Relaxed structures from a DFT study of a Ge dangling bond (backed by two Si and one Ge) near the interface of SiO2 on relaxed Si0.5Ge0.5(001)

They can include metastable forms and reference structures, such as a clean host or a free molecule. Learned potentials proposed many of the starting structures, and made any amorphous part.

A reaction's end (FGe47H4O72Si89, net moment 1 μB), relaxed in r2SCAN:
213
Lattice="11.1006 0 0 0 11.1006 0 0.0499 0.6202 30.3851" pbc="T T T"
O 10.475 5.542 0.113
F 2.708 8.518 0.12
O 10.942 0.376 0.333
Si 4.521 5.35 0.361
O 5.457 9.24 0.409
Ge 6.636 1.208 0.497
O 3.596 11.05 0.458
Ge 1.533 7.298 0.617
Si 6.691 6.327 0.746
Si 0.97 1.472 0.8
Si 9.888 10.317 0.819
Si 9.557 4.448 0.896
Si 5.89 8.336 1.701
Si 2.727 0.339 1.817
Ge 5.609 2.971 1.902
Si 2.797 5.73 1.947
Ge 0.011 8.619 2.003
Si 8.202 0.216 2.062
Ge 10.988 3.034 2.113
Si 8.232 5.637 2.324
Ge 4.232 7.216 3.205
Ge 4.126 1.619 3.291
Si 6.972 9.774 3.317
Si 1.529 9.925 3.302
Si 1.436 4.365 3.361
Ge 9.7 7.186 3.404
Ge 9.59 1.597 3.469
Si 6.916 4.193 3.536
Ge 0.034 0.149 4.706
Ge 5.522 0.097 4.664
Si 2.788 2.989 4.74
Ge 5.497 5.707 4.724
Si 2.85 8.553 4.694
Ge 0.023 5.732 4.752
Si 8.343 8.546 4.799
Si 8.307 2.941 4.927
Ge 1.422 1.573 6.119
Si 4.116 4.356 6.145
Ge 1.467 7.145 6.103
Ge 6.966 7.095 6.123
Si 4.144 9.894 6.129
Si 9.726 9.902 6.141
Ge 6.926 1.476 6.164
Si 9.716 4.361 6.173
Ge 0.028 2.983 7.531
Ge 5.542 2.969 7.515
Si 2.766 5.709 7.523
Si 8.33 5.705 7.531
Ge 0.038 8.537 7.521
Ge 5.565 8.537 7.508
Si 8.344 11.224 7.536
Si 2.78 11.25 7.51
Ge 4.13 1.561 8.914
Ge 9.704 1.555 8.905
Si 1.423 4.347 8.918
Si 6.979 4.323 8.906
Ge 4.144 7.117 8.893
Ge 9.695 7.118 8.906
Si 1.439 9.896 8.923
Si 6.978 9.881 8.911
Si 2.787 2.989 10.293
Si 8.353 2.966 10.286
Ge 5.553 5.693 10.278
Ge 11.092 5.68 10.297
Si 2.797 8.518 10.298
Si 8.319 8.525 10.286
Ge 0.025 11.254 10.314
Ge 5.576 11.258 10.298
Ge 1.446 1.597 11.707
Ge 7.001 1.583 11.701
Si 4.145 4.342 11.676
Si 9.692 4.31 11.694
Ge 1.43 7.077 11.674
Ge 6.959 7.109 11.678
Si 4.169 9.882 11.669
Si 9.679 9.878 11.652
Si 8.309 5.672 13.038
Ge 11.065 8.482 12.999
Si 2.842 11.265 13.039
Ge 0.027 3.005 13.123
Ge 5.596 3.049 13.068
Si 2.767 5.646 13.089
Ge 5.536 8.509 13.09
Si 8.363 11.242 13.068
Si 1.387 9.884 14.275
Ge 4.255 1.58 14.434
Ge 9.705 7.002 14.418
Si 7.022 9.843 14.424
Ge 9.701 1.576 14.481
Si 6.935 4.448 14.52
Ge 4.072 7.088 14.473
Si 1.451 4.319 14.576
Si 2.621 8.519 15.73
Si 8.318 3.035 15.811
Si 8.382 8.459 15.776
Ge 0.075 11.214 15.779
Ge 5.709 11.238 15.822
Si 2.821 2.864 15.906
Ge 0.048 5.74 15.972
Ge 5.509 5.837 15.969
Ge 3.743 10.25 16.872
Si 2.003 0.842 16.98
Si 10.187 9.404 16.96
Si 0.832 7.755 17.094
Si 7.133 1.558 17.159
Ge 9.814 4.158 17.336
Si 4.218 4.258 17.256
Si 6.952 7.312 17.273
H 10.806 3.087 17.81
O 8.367 0.92 18.07
O 7.627 6.195 18.237
O 6.377 8.462 18.31
H 3.93 9.866 18.333
Si 5.493 2.626 18.415
O 3.267 5.065 18.375
O 9.791 9.833 18.507
O 1.818 0.733 18.641
O 1.056 7.653 18.742
O 4.318 1.551 18.822
Si 8.796 5.459 19.073
Si 8.907 10.997 19.201
O 0.864 5.186 19.532
Si 2.88 1.54 19.564
O 2.211 2.992 19.632
Si 2.346 4.573 19.619
O 9.828 6.607 19.6
O 6.181 3.089 19.81
Si 0.327 6.688 19.819
Si 6.549 9.091 19.795
O 7.58 10.33 19.852
O 9.843 0.665 20.296
O 5.102 9.608 20.34
O 8.107 4.767 20.376
Si 6.668 4.199 20.863
O 5.542 5.36 20.889
O 7.073 7.961 20.853
O 3.154 1.005 21.048
O 2.955 4.988 21.048
O 3.881 7.401 21.084
O 0.671 7.148 21.324
Si 4.177 5.885 21.561
Si 4.312 8.883 21.564
Si 10.402 11.389 21.778
O 3.01 9.701 22.027
O 9.898 9.874 22
O 0.903 11.387 22.036
Si 2.501 11.232 22.229
O 6.803 3.462 22.281
Si 6.839 7.931 22.46
O 5.417 8.679 22.757
O 9.74 1.27 22.866
Si 0.526 6.884 22.907
O 6.852 6.414 23.001
O 10.973 5.446 23.236
O 4.202 5.772 23.174
O 8.005 8.657 23.266
Si 9.535 9.093 23.357
O 1.95 7.003 23.642
O 10.623 7.945 23.57
O 3.051 0.613 23.669
Si 6.492 3.042 23.806
O 5.088 2.268 23.944
Si 9.213 1.965 24.221
O 9.705 3.476 24.191
O 7.603 1.969 24.276
Si 3.209 6.293 24.347
Si 10.074 4.988 24.501
Si 7.143 5.912 24.52
O 9.577 10.024 24.64
Si 3.994 1.381 24.739
O 6.54 4.413 24.688
O 8.743 5.878 24.7
O 2.796 5.023 25.239
O 3.931 7.396 25.273
O 3.048 2.421 25.528
O 9.767 1.275 25.577
O 6.513 6.989 25.559
O 4.681 11.484 25.828
O 10.912 5.097 25.873
Si 10.128 10.834 25.883
O 0.631 10.655 26.031
Si 3.175 3.843 26.265
Si 5.17 7.544 26.303
O 5.226 9.088 26.794
O 4.643 4.042 26.913
Si 4.479 10.499 27.118
O 9.435 10.257 27.23
O 2.886 10.28 27.305
Si 1.42 10.905 27.429
O 2.174 3.863 27.509
Si 10.645 5.053 27.458
O 4.955 6.581 27.583
O 1.364 1.383 27.721
O 9.149 5.574 27.806
O 10.826 3.539 28.043
Si 5.202 5.044 28.048
O 6.771 4.684 28.186
O 0.599 6.081 28.155
Si 1.189 2.869 28.291
O 5.009 11.142 28.525
Si 10.123 9.706 28.586
O 0.588 10.157 28.601
O 10.161 8.104 28.73
Si 8.007 5.391 28.934
Si 0.147 7.065 29.362
O 4.505 4.863 29.501
O 7.475 6.784 29.621
H 7.469 2.339 29.683
O 9.301 10.325 29.827
O 1.569 2.86 29.853
H 4.164 7.238 30.041
O 8.617 4.442 30.119
Si 5.073 11.286 30.16

A reaction's end (FGe47H4O72Si89, net moment 1 μB), relaxed in HSE06:
213
Lattice="11.1006 0 0 0 11.1006 0 0.0499 0.6202 30.3851" pbc="T T T"
O 10.417 5.557 0.143
O 10.939 0.369 0.357
O 5.337 9.159 0.409
Ge 6.641 1.174 0.548
O 3.542 10.953 0.481
Ge 1.66 7.362 0.551
Si 4.689 4.809 0.707
Si 0.959 1.476 0.793
Si 6.621 6.292 0.772
Si 9.919 10.281 0.833
Si 9.526 4.457 0.932
Si 2.696 0.329 1.837
Si 5.864 8.303 1.751
Ge 5.606 2.946 1.927
Si 2.847 5.757 1.893
Ge 0.072 8.579 1.974
Si 8.23 0.176 2.066
Ge 10.993 3.048 2.118
Si 8.194 5.646 2.353
Ge 4.23 7.189 3.247
Ge 4.108 1.603 3.305
Si 1.463 4.392 3.331
Si 6.976 9.762 3.32
Si 1.52 9.91 3.319
Ge 9.703 7.184 3.394
Ge 9.602 1.588 3.469
Si 6.924 4.164 3.564
Ge 0.032 0.136 4.713
Si 2.779 3.001 4.732
Ge 0.029 5.725 4.734
Si 2.854 8.546 4.708
Ge 5.518 11.193 4.654
Ge 5.506 5.682 4.75
Si 8.347 8.535 4.797
Si 8.323 2.927 4.937
Ge 1.425 1.571 6.114
Ge 1.46 7.136 6.104
Ge 6.977 7.082 6.129
Si 4.153 9.89 6.129
Si 9.719 9.897 6.146
Ge 6.928 1.463 6.164
Si 4.108 4.343 6.156
Si 9.729 4.357 6.168
Ge 0.033 2.98 7.529
Ge 5.544 2.959 7.514
Si 2.761 5.703 7.525
Si 8.342 5.694 7.53
Ge 0.035 8.532 7.52
Ge 5.572 8.531 7.505
Si 2.785 11.247 7.504
Si 8.342 11.215 7.539
Ge 4.132 1.555 8.915
Ge 9.705 1.553 8.901
Si 1.425 4.34 8.92
Si 6.984 4.317 8.9
Ge 4.145 7.114 8.888
Ge 9.697 7.113 8.909
Si 1.443 9.893 8.915
Si 6.98 9.873 8.914
Si 2.79 2.986 10.291
Si 8.355 2.964 10.281
Ge 5.557 5.69 10.27
Ge 11.097 5.676 10.297
Si 2.798 8.517 10.292
Si 8.32 8.52 10.286
Ge 0.03 11.252 10.307
Ge 5.579 11.252 10.296
Si 9.682 9.877 11.644
Ge 1.449 1.594 11.706
Ge 7.004 1.582 11.695
Si 4.147 4.342 11.669
Si 9.693 4.308 11.689
Ge 1.435 7.076 11.67
Ge 6.959 7.106 11.677
Si 4.169 9.879 11.665
Si 8.312 5.67 13.033
Ge 11.068 8.484 12.992
Si 2.847 11.262 13.036
Ge 0.029 3.007 13.118
Ge 5.599 3.049 13.059
Si 2.772 5.646 13.082
Ge 5.535 8.509 13.087
Si 8.369 11.242 13.057
Si 1.392 9.884 14.27
Ge 4.258 1.581 14.427
Ge 9.707 7.006 14.41
Si 7.028 9.848 14.412
Ge 9.701 1.577 14.473
Si 6.939 4.446 14.51
Ge 4.069 7.09 14.472
Si 1.453 4.324 14.567
Si 2.615 8.522 15.729
Si 8.32 3.035 15.803
Si 8.386 8.467 15.762
Ge 0.084 11.219 15.765
Ge 5.717 11.244 15.812
Si 2.824 2.868 15.89
Ge 0.049 5.745 15.961
Ge 5.516 5.836 15.958
Si 10.189 9.415 16.948
Ge 3.746 10.258 16.857
Si 2.011 0.852 16.966
Si 0.823 7.759 17.093
Si 7.135 1.567 17.159
Si 4.22 4.257 17.238
Ge 9.822 4.156 17.321
Si 6.958 7.317 17.256
H 10.812 3.082 17.797
O 8.359 0.94 18.088
O 7.653 6.206 18.208
O 6.378 8.462 18.291
H 3.932 9.873 18.319
Si 5.485 2.63 18.404
O 3.274 5.066 18.354
O 9.791 9.858 18.487
O 1.822 0.75 18.625
O 1.036 7.652 18.741
O 4.315 1.547 18.797
Si 8.797 5.454 19.057
Si 8.906 11.006 19.201
O 0.873 5.183 19.507
Si 2.886 1.548 19.55
O 2.23 3.002 19.623
Si 2.357 4.58 19.6
O 9.829 6.585 19.61
O 6.144 3.1 19.807
Si 0.326 6.674 19.818
Si 6.545 9.092 19.774
O 7.583 10.321 19.838
O 9.838 0.66 20.309
O 8.088 4.756 20.341
O 5.099 9.612 20.312
O 7.058 7.963 20.83
Si 6.654 4.203 20.851
O 5.537 5.367 20.9
O 3.165 1.023 21.036
O 2.957 5.011 21.024
O 3.885 7.42 21.086
O 0.671 7.11 21.328
Si 4.316 8.905 21.549
Si 4.172 5.903 21.558
Si 10.419 11.402 21.786
O 3.023 9.732 22.018
O 9.957 9.881 22.019
O 0.92 11.432 22.034
Si 2.516 11.261 22.226
O 6.813 3.469 22.267
Si 6.837 7.953 22.435
O 5.425 8.711 22.735
O 9.743 1.266 22.879
Si 0.527 6.868 22.914
O 6.852 6.442 22.985
O 4.177 5.788 23.168
O 8.007 8.69 23.213
O 11.003 5.425 23.272
Si 9.541 9.087 23.347
O 10.594 7.91 23.552
O 3.067 0.638 23.667
O 1.942 7.029 23.657
Si 6.5 3.061 23.792
O 5.117 2.256 23.928
Si 9.234 1.961 24.239
O 7.628 2.023 24.281
O 9.796 3.445 24.25
Si 3.205 6.317 24.352
Si 10.09 4.978 24.528
Si 7.139 5.925 24.496
Si 4.013 1.404 24.738
O 6.505 4.439 24.662
O 8.733 5.834 24.666
O 9.565 9.973 24.658
O 2.797 5.056 25.255
O 3.949 7.412 25.266
O 3.085 2.465 25.513
O 6.534 7.022 25.525
O 9.74 1.228 25.587
O 4.689 11.521 25.848
O 10.876 5.146 25.92
Si 10.114 10.794 25.89
O 0.619 10.625 26.021
Si 3.165 3.873 26.277
Si 5.197 7.571 26.282
O 5.243 9.121 26.759
O 4.6 4.085 26.981
Si 4.482 10.513 27.116
O 9.443 10.221 27.245
O 2.888 10.313 27.286
Si 1.413 10.909 27.405
O 2.125 3.86 27.485
Si 10.608 5.056 27.501
O 5.02 6.609 27.558
O 1.331 1.387 27.672
O 9.105 5.556 27.852
O 10.789 3.528 28.048
Si 5.176 5.099 28.095
O 0.572 6.048 28.221
Si 1.155 2.86 28.27
O 6.718 4.658 28.284
Si 10.147 9.695 28.6
O 0.605 10.171 28.597
O 4.996 11.116 28.557
O 10.204 8.102 28.764
Si 7.974 5.374 28.987
Si 0.161 7.051 29.425
F 3.931 8.249 29.385
O 4.427 4.997 29.527
H 7.398 2.289 29.678
O 7.426 6.764 29.664
O 1.558 2.823 29.826
O 9.322 10.318 29.834
H 4.504 8.801 29.903
O 8.583 4.427 30.171
Si 5.046 11.28 30.192

A reaction's end (FGe47H4O72Si89, net moment 1 μB), relaxed in HSE06:
213
Lattice="11.1006 0 0 0 11.1006 0 0.0499 0.6202 30.3851" pbc="T T T"
O 10.376 5.558 0.091
O 10.892 0.413 0.331
Si 6.585 6.31 0.361
O 3.465 11.061 0.449
Ge 6.593 1.163 0.532
Ge 1.557 7.236 0.468
Si 4.685 4.795 0.614
Si 0.896 1.523 0.819
O 5.297 9.318 0.765
Si 9.897 10.296 0.8
Si 9.462 4.47 0.884
Si 2.658 0.383 1.838
Ge 5.607 2.983 1.892
Si 2.844 5.729 1.852
Ge 0.08 8.611 1.925
Si 8.195 0.185 2.05
Ge 10.928 3.103 2.138
Si 8.059 5.811 2.147
Si 5.764 8.445 2.065
Ge 4.091 1.666 3.288
Si 1.432 4.425 3.323
Ge 4.115 7.19 3.295
Ge 9.654 7.227 3.3
Si 1.499 9.945 3.304
Ge 9.547 1.614 3.46
Si 6.899 4.295 3.471
Si 6.978 9.88 3.462
Ge 5.488 0.207 4.709
Ge 11.098 0.171 4.697
Si 2.758 3.046 4.727
Ge 5.466 5.724 4.746
Ge 11.078 5.78 4.69
Si 2.78 8.59 4.738
Si 8.363 8.569 4.81
Si 8.278 3.024 4.874
Ge 1.405 1.601 6.098
Si 9.702 4.401 6.141
Ge 6.959 7.12 6.117
Ge 1.389 7.181 6.112
Si 4.126 9.935 6.128
Ge 6.905 1.582 6.172
Si 4.082 4.385 6.161
Si 9.715 9.934 6.159
Si 2.758 0.182 7.507
Si 8.318 0.178 7.515
Ge 5.512 3.025 7.545
Ge 11.109 3.017 7.507
Si 2.723 5.748 7.514
Si 8.317 5.727 7.523
Ge 5.555 8.573 7.496
Ge 11.104 8.575 7.554
Ge 4.108 1.588 8.919
Ge 9.689 1.59 8.893
Si 1.401 4.372 8.91
Si 6.966 4.364 8.916
Ge 9.665 7.143 8.916
Ge 4.123 7.151 8.876
Si 1.428 9.928 8.929
Si 6.963 9.922 8.898
Si 2.766 3.019 10.291
Si 8.338 2.993 10.282
Ge 5.533 5.732 10.274
Ge 11.075 5.704 10.296
Si 2.786 8.548 10.296
Si 8.293 8.559 10.283
Ge 5.56 11.283 10.297
Ge 11.11 11.288 10.309
Si 9.666 9.903 11.644
Ge 1.433 1.622 11.709
Ge 6.992 1.605 11.699
Si 9.679 4.33 11.691
Si 4.131 4.368 11.67
Ge 1.423 7.098 11.671
Ge 6.939 7.141 11.68
Si 4.158 9.904 11.67
Si 8.294 5.691 13.028
Ge 11.055 8.506 12.992
Si 2.834 11.285 13.036
Ge 11.115 3.028 13.123
Ge 5.584 3.072 13.062
Si 2.761 5.666 13.089
Ge 5.518 8.531 13.096
Si 8.355 11.26 13.063
Si 1.385 9.901 14.272
Ge 4.248 1.597 14.431
Ge 9.696 7.016 14.405
Si 7.018 9.858 14.418
Ge 9.694 1.591 14.479
Si 6.931 4.462 14.517
Ge 4.066 7.102 14.485
Si 1.445 4.336 14.572
Si 2.608 8.535 15.731
Si 8.313 3.046 15.811
Si 8.372 8.466 15.764
Ge 0.078 11.231 15.772
Ge 5.708 11.254 15.813
Si 2.815 2.878 15.9
Ge 0.036 5.753 15.959
Ge 5.514 5.844 15.977
Si 10.183 9.41 16.931
Ge 3.741 10.267 16.866
Si 2.006 0.86 16.98
Si 0.817 7.761 17.087
Si 7.138 1.563 17.162
Ge 9.824 4.159 17.329
Si 4.223 4.251 17.251
Si 6.971 7.309 17.285
H 10.824 3.084 17.781
O 8.367 0.929 18.081
O 7.67 6.197 18.235
O 6.404 8.45 18.33
H 3.94 9.874 18.326
Si 5.489 2.616 18.408
O 3.294 5.05 18.387
O 9.777 9.827 18.473
O 1.819 0.756 18.639
O 1.027 7.649 18.733
O 4.314 1.543 18.811
Si 8.81 5.437 19.087
Si 8.92 10.991 19.19
O 0.897 5.184 19.53
Si 2.889 1.537 19.572
Si 2.375 4.571 19.633
O 2.239 2.993 19.668
O 9.842 6.563 19.652
O 6.157 3.082 19.806
Si 0.343 6.674 19.829
Si 6.577 9.087 19.81
O 7.6 10.329 19.855
O 9.889 0.621 20.28
O 5.129 9.599 20.347
O 8.104 4.723 20.367
Si 6.668 4.164 20.869
O 5.566 5.342 20.925
O 7.106 7.975 20.878
O 3.17 0.991 21.051
O 2.979 5.001 21.056
O 3.935 7.396 21.115
O 0.717 7.136 21.326
Si 4.206 5.878 21.587
Si 4.352 8.881 21.58
Si 10.444 11.343 21.761
O 3.043 9.691 22.029
O 9.969 9.823 21.99
O 0.938 11.378 22.057
Si 2.538 11.219 22.242
O 6.784 3.403 22.277
Si 6.877 7.951 22.484
O 9.732 1.201 22.83
O 5.456 8.701 22.775
Si 0.574 6.867 22.909
O 6.883 6.433 23.017
O 11.047 5.416 23.221
O 4.216 5.757 23.196
O 8.044 8.681 23.283
Si 9.588 9.073 23.357
O 10.638 7.894 23.567
O 3.108 0.57 23.684
O 1.986 7.017 23.666
Si 6.513 3.003 23.815
O 5.128 2.214 24.022
O 9.721 3.439 24.048
Si 9.238 1.932 24.17
O 7.634 1.938 24.271
Si 10.112 4.925 24.441
Si 3.22 6.258 24.371
Si 7.192 5.885 24.513
O 9.684 10.004 24.636
O 6.582 4.389 24.668
O 8.794 5.828 24.658
Si 4.018 1.329 24.793
O 2.739 4.968 25.198
O 3.971 7.282 25.359
O 9.819 1.277 25.53
O 3.044 2.38 25.527
O 6.572 6.943 25.573
O 10.93 4.931 25.825
Si 10.183 10.847 25.876
O 4.663 11.445 25.928
O 0.68 10.692 26.07
Si 3.138 3.813 26.239
Si 5.239 7.473 26.348
O 5.27 9.026 26.816
O 4.596 4.067 26.873
O 9.463 10.284 27.213
Si 4.491 10.407 27.188
O 2.903 10.137 27.331
Si 10.608 4.834 27.394
O 2.164 3.821 27.504
Si 1.475 10.837 27.476
O 9.055 5.189 27.657
O 5.099 6.528 27.651
O 1.559 1.295 27.838
O 10.851 3.332 27.973
Si 5.17 4.964 28.079
O 0.45 5.932 28.133
Si 1.242 2.789 28.31
O 6.661 4.362 28.288
O 10.137 8.065 28.628
Si 10.121 9.675 28.557
O 0.588 10.104 28.612
O 4.99 10.975 28.645
Si 7.995 5.059 28.859
Si 0.062 6.987 29.292
O 7.536 6.498 29.411
O 4.354 4.862 29.477
H 7.383 2.238 29.67
O 9.314 10.28 29.814
O 1.54 2.895 29.883
O 8.679 4.26 30.109
H 6.205 8.244 30.241
F 2.868 8.888 30.19
Si 4.982 11.248 30.271
